PBE+D2 run on Sb₂STe₂, sheet, in-plane strain: +0.75%, biaxial finished: strain energy Es = 0.939 meV per atom, average in-plane stress σ2D (+ tensile, − compressive) = 0.681 N/m
PET-OMAD-S (machine-learned potential) run on Sn3S2Se [Immm], -2% biaxial strain in the (100) plane finished: strain energy Es = 5.696 meV per atom, half-trace of the in-plane stress tensor (compression negative) = -1.911 GPa